Simulation summary

[PBEsol] orthorhombic Sc6Y3GaN10 in Amm2, #38 (remark: doubtful: the cell and its end members may not have kept one structure): energy of mixing from Sc3Ga2N5 and Sc3Y2N5 in the I4/mmm structure = 35.2 meV/atom